Calculations on Ge3O8Pb5 [Cm, #8] with HSE06 yield an avg. NN distance at the Ge site (6 neighbors) of 2.521 angstrom.
Calculations on GaInTe2 [I4/mcm, #140] with PBEsol0 (remark: doubtful: it includes the strain energy of another functional's geometry) yield a ΔE relative to I222 of -45.69 meV per atom.
Calculations on Au7W [I4/mmm, #139] with PBEsol yield a calculated energy gap of 0.0 eV.
Calculations on FeMn [Pm-3m, #221] with PBEsol yield an E_form of 0.1 eV per atom.